LiTl2MnCl5 (Cmc21); r²SCAN+U+rVV10; ΔHf -1.51 eV/atom
Zr4TaZn3 (P4/mmm); r2SCAN; ΔHf -0.19 eV/atom
Y₂NiPt₃Ga₄ (No. 115); r2SCAN; ΔHf -0.94 eV/atom
Li3Ni3O3F5 (Cm); r²SCAN+U; ΔHf -2.12 eV/atom
CoCu₅ (No. 12); r2SCAN; ΔHf 0.09 eV/atom
KNa3Pa2S6 (C2/m); r2SCAN; ΔHf -1.71 eV/atom
BaRhAl₉ (No. 194); r2SCAN; ΔHf -0.39 eV/atom
Mg5FeO6 (C2/m); r²SCAN+U; ΔHf -2.77 eV/atom